DFT results

According to rev-vdW-DF2, substitutional Bi on the Te site (next to 3 Mo) in Mo1 Se2 Ta1 Te2 (space group P3m1) (+1.2% equibiaxial strain parallel to (0001), Bi doping level 25%) has an a of 3.531 Å, a cell parameter along the c axis of 13.46 Å, a ⟨dNN⟩ (dopant site, 3-fold coordination) of 2.974 Å and a relative change in mean atomic volume of 0.120 %.
At the GGA-PBEsol level, NbNi3 (space group Pmmn) shows an electronic density of states near the Fermi level (within about 0.2 eV) of 0.647 states/eV per atom.
According to GGA-PBEsol, the (010) surface of PdNiGe2 (space group Pmc21) (18.0 Å film) has an electronic density of states near the Fermi level (within about 0.2 eV) of 0.416 states/eV per atom.
According to PW91, Al1 La1 O6 Y2 (space group R3) (remark: doubtful: it includes the strain energy of another functional's geometry) has a formation energy of -3.35 eV/atom.
According to DFT-LDA, substitutional P on the S site (site 3 of 4) in Hf1 S4 Sn1 (space group P3m1) (2.78% P doping) (remark: doubtful: the moment doesn't fit the electron count, so bands are partly filled on this k-mesh) has a total magnetic moment per cell of 0.750 μB and a largest on-site spin moment of 0.341 μB.
At the rev-vdW-DF2 level, a neutral vacant Se site (site 3 of 4) in Hf1 S4 Se4 Sn2 Zr1 (space group P3m1) (36-atom supercell, referenced to the pure elements) shows a formation energy of 1.06 eV.
According to GGA-PBEsol, the rock-salt LaSb(110) surface (space group Fm-3m) (film 4.6 angstroms in thickness) has a calculated energy band gap of 0.77 eV. Measurements on bulk LaSb (NaCl type, Fm-3m) find a band gap of 0 eV (a metal, no gap).
According to GGA-PBEsol, the Al1 Cu1 Ni1(110) surface (space group I4mm) (film 6.2 angstroms in thickness) has an E_vac − EF of 4.82 eV.
At the GGA-PBEsol level, a neutral vacant Ga site in Ga1 P1 (periodic cell with 32 atoms) (remark: doubtful: the moment doesn't fit the electron count, so bands are partly filled on this k-mesh) shows a total magnetic moment per cell of 1.889 μB and a largest on-site spin moment of 0.150 μB.
At the GGA-PBE level, Fe2Ni (space group I4/mmm) (under -2% of biaxial strain in the (001) plane) shows an electronic density of states near the Fermi level (within about 0.4 eV) of 0.878 states/eV per atom, a near-EF spin polarization of -13.49 % and a largest on-site spin moment of 2.459 μB.
According to GGA-PBE, MnP-type VAs (space group Pnma) has an electronic density of states near the Fermi level (within about 0.2 eV) of 0.604 states/eV per atom.
At the HSE06@PBE level, Al1 Ca1 La1 O4 (space group I4mm) shows a calculated widest gap in the density of states around EF of 4.945 eV and a calculated energy separation between the highest filled and lowest empty states of 4.945 eV.
At the RPBE+D3 level, monoclinic As2Se3 (remark: doubtful: it includes the strain energy of another functional's geometry) shows a formation energy of -0.12 eV/atom. Experimentally, it has a formation enthalpy of -102.5 kJ/mol (monoclinic, 298.15 K).
According to PBE+D3(BJ), a sheet of InS (space group P63/mmc) (4 layers) has a cleavage energy of 0.30 J/m^2.
According to GGA-PBEsol, the (11-20) surface of akimotoite (MgSiO3) (space group R-3) (4.7 Å film) (remark: doubtful: it includes the strain energy of another functional's geometry) has a surface formation energy of 1.38 J/m^2.
At the PBE+D3(BJ) level, a neutral vacant S site (site 5 of 6) in Mo3 S6 Se2 W1 (space group Cm) (periodic cell with 24 atoms) shows a mean outward relaxation of the nearest neighbours around the defect of -0.025 Å and a maximum atomic displacement in the host lattice of 0.051 Å.
At the r2SCAN meta-GGA level, Al2 P1 Sb1 (space group P-4m2) shows a me* of 0.27 mₑ.
According to HSE06@PBE, InGa3Te2SeS (space group Cm) has a calculated energy band gap of 0.78 eV.
According to MACE-MPA-0 (machine-learned potential), Al3 Ga1 Ti3 Zr1 (space group Pm) has a G_VRH of 64.72 GPa, a Hill Young's modulus EH of 163.9 GPa, a maximum zone-centre vibrational frequency of the computational cell of 301.2 cm-1 and an excess enthalpy over a mechanical mixture of Pmmm Ti4GaAl3 and Pmmm Zr4GaAl3 of 23.15 meV/atom.
At the GGA-PBE level, a neutral vacant Se site (next to 4 Mg and 2 Zn) in Mg4 Se5 Zn1 (space group I4/m) (periodic cell with 30 atoms) shows a mean outward relaxation of the nearest neighbours around the defect of 0.311 Å and a maximum atomic displacement in the host lattice of 0.335 Å.
At the GGA-PBEsol level, substitutional O on the N site in Al1 B1 N2 (space group P-4m2) (with 6.25% oxygen and -1% equibiaxial strain parallel to (001) in the ordered crystal's frame) shows an a of 2.769 Å, a cell parameter along the c axis of 4.168 Å, a ⟨dNN⟩ (dopant site, 4-fold coordination) of 1.894 Å and a relative change in mean atomic volume of 0.125 %.
At the PET-OMat-S (machine-learned potential) level, the C3 Ge3 Si2(11-20) surface (space group P3m1) (film 8.2 angstroms in thickness) shows a surface formation energy of 0.87 J/m^2.
According to Stillinger-Weber (force field), Cd6 S3 Se2 Te1 (space group P31m) has an average volume per atom of 27.2 Å³/atom.
At the vdW-DF-cx level, substitutional P on the N site in a sheet of B1 Br2 N1 Y2 (1-in-4 replacement) (remark: doubtful: it includes the strain energy of another functional's geometry) shows a substitutional energy of 1.42 eV.